Simulation summary

rhombohedral K3TaSeTe3 [R3m] was studied in revM11, where its theoretical band gap equals 6.23 eV. Within HSE, rhombohedral CsRhSe2 [R-3m] is found to have a theoretical band gap of 1.76 eV. Within r²SCAN, a 2D slab of USbAsO6 (+1% biaxial strain in its plane) is found to have a theoretical band gap of 2.31 eV. Within evGW@r²SCAN, monoclinic PdSBr [C2/m] (-1.5% biaxial strain in the (001) plane) is found to have a theoretical band gap of 2.03 eV. Within PBEsol+DMFT, tetragonal Lu5FeAg4 [P4/mmm] is found to have a theoretical band gap of 0.00 eV. Within RS-DDH, rhombohedral Ge2S3H2 [R-3] (at 1.5 GPa) is found to have a theoretical band gap of 3.76 eV. Within r²SCAN0, tetragonal La2NiO4 [I4/mmm] is found to have a theoretical band gap of 3.80 eV. Experiment gives La2NiO4 (I4/mmm) a band gap of 4.0 eV (K2NiF4 type). Ba2HfO4 [I4/mmm] was studied in HSE, where its theoretical band gap equals 4.86 eV. Within DD-r²SCANH, C6H6BIO2 [P-1] (at 0.5 GPa) is found to have a theoretical band gap of 5.77 eV. LaNiSnSi [Cmcm] (+5.4% shear strain between [100] and [010]) was studied in GGA-PBEsol, where its theoretical band gap equals 0.00 eV. Ca2HfTiO6 [I4/m] was studied in HSE, where its theoretical band gap equals 4.61 eV. Within M06-SX, tetragonal Ge3ZrO8 [P-42m] is found to have a theoretical band gap of 3.99 eV.